r2SCAN-D4//ωB97X-D3(BJ) predicts that the gas-phase dissociative ionization e⁻ + Se(SiMe3)F → SeF⁺ + SiMe3 + 2 e⁻ (remark: not checked against measurements) has a reaction threshold energy from thermochemistry at 0 K of 12.99 eV. r2SCAN+rVV10 predicts that InCl3 on the bare cobalt (0001) surface (adsorbed as the whole molecule, 1.19 per square nanometre) (remark: at best metastable, as a reacted form is lower in r2SCAN+rVV10) has an energy cost of deforming the surface to its adsorbed geometry of 0.45 eV, an adsorbate distortion energy of 0.95 eV, an interaction energy of adsorbate and substrate frozen in their adsorbed geometries of -3.89 eV, a nonlocal dispersion contribution to the adsorption energy of -0.61 eV, a ZPE change on adsorption of -0.01 eV and a harmonic wavenumber of the highest-frequency adsorbate mode of 266 cm^-1. LAK on r2SCAN geometries gives an O atom (bonded to 1 In and 2 Ga; 1.89 Å from the defect) at interstitial H (charge -1; as a hydroxyl; nearest metals Zn at 2.6 Å, Ga at 2.6 Å, Ga at 2.7 Å, In at 3.3 Å and In at 3.3 Å) in In-Ga-Zn oxide (amorphous, 1:3:2 metal atomic ratio) (remark: such values missed their lab check; a learned potential made the glass; metals trap two of the electrons, and in HSE06 such forms are almost never as stable as charge +1) a NQCC C_Q for ¹⁷O of 3.22 MHz. transition-state theory on r2SCAN+rVV10 (no better than guessing on published processes) predicts that the initial uptake of trimethylaluminium with no inhibitor on bare Co(0001) versus amorphous SiO2 with 4.1 OH per nm² (precursor at 10 Pa) (remark: this method missed its lab check on sticking probabilities; first steps on ideal surfaces, not a film's selectivity; one patch of a glass that a learned potential made; the slab has a lower form; this approach missed its lab check on selectivity; uptake on Co(0001) may be too high) has a log10 of the uptake rate ratio of Co(0001) to SiO2 at 150 °C of 0.0 and a log10 of the uptake rate ratio of Co(0001) to SiO2 at 250 °C of -0.1. harmonic transition-state theory on r2SCAN+rVV10//rev-vdW-DF2 gives the reaction Ru(dmbd)(CO)3* → Ru(CO)3* + dmbd* on Ru(0001) precovered with 7.5 H per nm² (1.59 nm² cell, dmbd: 2,3-dimethylbutadiene) (remark: the same calculation in rev-vdW-DF2 missed its lab check on clean surfaces' barriers; DFT didn't follow the whole path; may be too fast, as any rise to the separated fragments isn't counted) a log10 of the probability of reaction per impinging gas molecule at 300 °C, provided the layer does not block it of 0.0. r2SCAN-D4//PBE0-D3(BJ) gives the gas-phase reaction InEt2(hmds) + NH3 → InEt(NH2)(hmds) + C2H6 (hmds: bis(trimethylsilyl)amido) (remark: not checked against measurements; the barrier from the reactants' complex may be much higher) a HTS − ΣH(separated reactants) at 298 K, one step of 66.6 kJ/mol. GGA-PBEsol predicts that tetragonal (P42/nmc) Hf0.5Zr0.5O2 with Si on 6.25% of the cation sites (clamped to the polar phase's (001) plane at +2% biaxial strain, in its own lowest orientation, one quasi-random Hf15Zr15Si2O64 cell) (remark: not checked against measurements; the tetragonal cell is distorted, and is tetragonal only on average) has a calculated E_gap (counting any defect levels) of 4.0 eV. HSE06-D3(BJ)//r2SCAN+rVV10 predicts that the reaction Ru(tmm)(CO)3 → Ru(tmm)(CO)2* + CO (Ru(tmm)(CO)3 = tricarbonyl(trimethylenemethane)ruthenium) at a full inhibitor layer of butylphosphonic acid (bound by BuPO3H2 + OH* → PC4H10O3* + H2O; 1.4 per nm²) on a-WO3 with 4.1 OH/nm² (W native oxide model) (surface cell area 1.46 nm²) (remark: not checked against measurements; one patch of a glass that a learned potential made) has a reaction energy to the adsorbed products, relative to the separated reactants of 0.74 eV and a ΔE, separated reactants → separated products of 0.93 eV. r2SCAN-D4//ωB97X-D3(BJ) predicts that the F⁻/ZrF4(thf) DEA channel (gas phase, ZrF3(thf) as the neutral fragment) (thf: tetrahydrofuran) (remark: not checked against measurements) has a reaction threshold energy from thermochemistry at 0 K of 3.46 eV. B2GP-PLYP-D3(BJ)//ωB97X-D3(BJ) predicts that the gas-phase dissociative ionization e⁻ + SeMe(CF3) → SeMe⁺ + CF3 + 2 e⁻ (remark: not checked against measurements) has a reaction threshold energy from thermochemistry at 0 K of 11.47 eV. r2SCAN on HSE06 geometries gives the (B_Si + P_Si) complex in beta-trisilicon tetranitride [P63/m, hexagonal] (charge +1, spin 1/2, about C1 symmetry, nucleus: N with 1 B at 1.71 Å and 2 Si at 1.82 Å, with the most spin) (remark: in a test radical the isotropic part was over 25% off the all-electron value) a ¹⁴N isotropic hyperfine coupling constant of 48.6 MHz and a ¹⁴N dipolar HFCC A_dip (A∥ = A_iso + 2A_dip) of 33.7 MHz. rev-vdW-DF2 predicts that atomic Cl adsorbed on Si-terminated tetragonal MoSi2(112) precovered with 3.2 Cl per nm² (1.24 nm² cell) has a net Bader charge of the adsorbate of -0.72 e, a ΔΦ_ads of 0.18 eV and a highest adsorbate normal-mode frequency (harmonic approximation) of 325 cm^-1. ωB97M-V/SMD//B3LYP-D4 predicts that the first intermediate in the aqueous cleavage of the Al-O bond of Al(OH)2(H2O)-OSi(OH)3 (a cluster model of a silicate of Al) by acetic acid (3 further explicit waters, etchant at 1 mol/L, a path on which the metal first binds the new group; at this point: with the bond whole and a new group other than water on the metal) has an Al-O Wiberg bond order (bond to the leaving group) of 0.56, an IAO charge on the central Al atom of 1.49 e and a charge of the departing O atom in the intrinsic atomic orbital basis of -1.07 e. PW6B95-D3(BJ)//ωB97X-D3(BJ) gives the gas-phase ligand exchange CrO2Cl2 + BH3 → CrH(O)2Cl + BH2Cl (remark: not checked against measurements) an enthalpy change at 298 K from the separated reactants to the singlet activated complex of step 2 of 2 of -40.3 kJ/mol. r²SCAN gives Hf0.5Zr0.5O2 (Pca2₁) (on a (001) polar-phase template at -1% epitaxial strain, in its own energetically favored orientation, one Hf16Zr16O64 quasirandom configuration) (remark: not checked against measurements) a smallest pseudocubic lattice constant of 5.000 angstrom, an intermediate pseudocubic lattice parameter of 5.110 angstrom and a maximum pseudocubic lattice parameter of 5.214 angstrom. r2SCAN+rVV10//rev-vdW-DF2 predicts that the reaction NiCp(NO)* → Ni(cyclo[CCHCHCHCH])(NO)* + H* on Ni-terminated δ-Ni2Si(100) (axes b < a < c) (remark: the same calculation in rev-vdW-DF2 missed its lab check) has a transition-state energy relative to the adsorbed reactant of 1.05 eV and an ETS relative to the gas-phase reactant of -2.22 eV. r2SCAN ΔSCF on r2SCAN+rVV10 geometries predicts that an N atom (bonded to 2 C and Si, and to Si of the surface; one of 2 alike) of intact adsorbed SiH(NMe2)3 on clean Si(100)-p(2×2) with buckled dimers (surface coverage 0.85 nm⁻²) (remark: its lab check passed, but had no case like this; at best metastable, as a reacted form is lower) has a binding energy Eb of the nitrogen 1s level with respect to the vacuum level of the surface without adsorbates (calibrated to one measured line) of 405.94 eV. GGA-PBEsol gives a single Cu adatom at an A-type step on Cu(111) with Ge in every other edge site (remark: the same calculation in r2SCAN+rVV10 missed its lab check on barriers; the added element's arrangement is assumed) an upper-terrace diffusion barrier (hopping) of 0.086 eV, a diffusion barrier for hopping along the lower step edge of 0.354 eV, an activation energy for hopping down over the step edge, starting at the upper edge of 0.404 eV, an Ehrlich–Schwoebel barrier for hopping (step-descent saddle energy minus terrace saddle energy) of 0.505 eV, a step-edge exchange barrier for downward transport, referenced to the adatom at the upper edge of 0.140 eV and an Ehrlich-Schwoebel (ES) barrier, exchange mechanism, as descent saddle minus terrace saddle of 0.240 eV. rev-vdW-DF2 predicts that AlBr3(ads) → AlBr2(ads) + Br(ads) on Al-terminated γ-TiAl(110) has a transition-state Al–Br bond length for the bond being broken of 3.06 angstrom, an imaginary frequency of the transition state (magnitude, rigid slab) of 46 cm^-1, a net adsorbate charge at the transition state from Bader analysis of -1.44 e and a ZPVE correction to the forward barrier height of -0.01 eV. HSE06 on r2SCAN geometries predicts that an In atom (neighbours O at 2.15, 2.16, 2.22 and 2.23 Å; nearest metal Zn at 2.93 Å; 1.97 Å from the defect) with the most spin in its sphere at an O vacancy (charge +1; the missing O was bonded to 3 In; nearest metals In at 2.0 Å, In at 2.0 Å, In at 2.2 Å, Zn at 3.2 Å and Zn at 3.2 Å) in a-In-Zn-O (cation ratio In:Zn = 1:5) (remark: a learned potential made the glass; it may ionize in a larger cell; this form is never the stable one in HSE06) has a local s spin magnetization inside the PAW sphere of 0.090 electrons, an atomic p spin population (PAW sphere) of 0.054 electrons and a d contribution to the atomic spin moment inside the PAW sphere of 0.006 electrons. LDA gives polar orthorhombic HfO2 containing Sn on 6.25% of cation sites and uncompensated V_O on 1.56% of O sites (unstressed, disorder represented by a single Hf30Sn2O63 quasirandom cell) (remark: not checked against measurements) a calculated E_gap (counting any defect levels) of 2.6 eV. CCSD(T)//ωB97X-D3(BJ) gives the gas-phase oxygen transfer MoOCl4 + CO → MoCl4 + CO2 (remark: the same calculation in ωB97M-V missed its lab check on transition metals' reaction enthalpies) a ΔH_rxn at 298 K of -59.6 kJ/mol. LAK on r2SCAN geometries gives a Zn atom (with a share of the trapped electrons; neighbours O at 2.01, 2.05 and 2.14 Å; nearest metal Ga at 2.42 Å; 3.24 Å from the defect) at interstitial H (charge -1; as a hydroxyl; nearest metals Zn at 2.4 Å, Zn at 2.6 Å, In at 2.8 Å, Zn at 3.2 Å and In at 3.3 Å) in InGaZnO4 in a low-density amorphous state at 5.53 g/cm³ (remark: such values missed their lab check; a learned potential made the glass; metals trap two of the electrons, and in HSE06 such forms are almost never as stable as charge +1; the sign means little, as η is near 1) a ⁶⁷Zn quadrupole coupling constant (C_Q) of -27.7 MHz and a quadrupole asymmetry parameter η of 0.90. LDA on r2SCAN+rVV10 geometries gives a T-phase (P42/nmc) Hf0.5Zr0.5O2 (001) film with 6 layers of metal ions and vacuum on both sides (indexing cell: 3.6 × 3.6 × 5.2 Å, cation order: alternating Hf/Zr planes, H2O coverage: 1 per 26 Å² cell on each face) (remark: not checked against measurements; the film left that phase as it relaxed, and what it became depends on the search; sensitive to the arrangement of H) an absolute vacuum-level difference between the two surfaces of 0.17 eV.